Computed values

CsMg2Zn2P3 (space group Pmmm, orthorhombic)
functional: r²SCAN
E_hull: 0.0 meV/atom
cohesive energy: 2.79 eV per atom
mass density: 3.62 g/cm^3

C28H40Cl4N2Nb (space group P1, triclinic)
functional: r2SCAN+rVV10
me* (DOS): 6.6 mₑ
conduction-band effective DOS at 300 K: 4.2e+20 cm^-3
energy distance to the next-lowest conduction band with the same spin orientation: 0.54 eV
separation between Ec↑ and Ec↓: 0.37 eV
hole effective mass: 20 mₑ
hole density-of-states effective mass: 6.5 mₑ

Li4CoMn3O8 (space group C2/m, monoclinic)
functional: r2SCAN+U
total magnetic moment per atom: 0.5 Bohr magnetons per atom

Hf2TiPt (space group P4/mmm, tetragonal)
functional: r²SCAN
bare plasma frequency ωpl: 3.31 eV
Fermi velocity vF (rms): 3.69 ×10⁵ m/s
resistivity–mean free path product (ρλ): 17.8 ×10⁻¹⁶ Ω m²
smallest intraband plasma frequency: 3.17 eV
max. plasma freq.: 3.38 eV
ρλ product along the best axis: 17.3 ×10⁻¹⁶ Ω m²

Ca3UP4 (space group P2/c, monoclinic)
functional: r²SCAN
NN U–P separation: 2.63 Å
NN Ca–P separation: 2.85 Å

Pt2AuZn (space group R-3m)
functional: r²SCAN
g(EF): 0.43 per eV per atom

C10H17N3PbS2 (space group P-1, triclinic)
functional: r2SCAN+rVV10
me* (DOS): 1.0 mₑ
conduction-band effective DOS at 300 K: 2.6e+19 cm^-3
E_CB2 − E_CB1: 0.27 eV
hole effective mass: 1.0 mₑ
hole density-of-states effective mass: 2.2 mₑ
effective density of states at the valence band edge at 300 K: 8.3e+19 cm^-3

CsCr(NH3)6(ClO4)2Cl2 (space group R-3)
functional: HSE
theoretical min. direct gap: 6.13 eV

Sc2GaAl2 (space group Amm2, orthorhombic)
functional: r²SCAN
real part ε1 of the complex permittivity for 633 nm light: 2.2
ε″(633 nm): 22

Au8InGe2 (space group C2/m, monoclinic)
functional: r²SCAN
heat of formation: 0.0 eV per atom

V4W3Mo (space group Pmmm, orthorhombic)
functional: r²SCAN
elastic modulus c44: 102 GPa
elastic modulus c55: 44.9 GPa
elastic modulus c66: 43.7 GPa

Ca2MgSnN (space group P4/mmm, tetragonal)
functional: r²SCAN
unscreened Drude plasma frequency ħω_p: 3.40 eV
lowest unscreened intraband plasma energy over electric-field directions: 2.23 eV
energy of the lowest-lying plasmon: 2.01 eV
extent of the optically clear region above the plasmon energy: 0.00 eV
solar absorptance at zero transmittance: 59 %
visible light transmission (VLT) through a 10 nm film: 53 %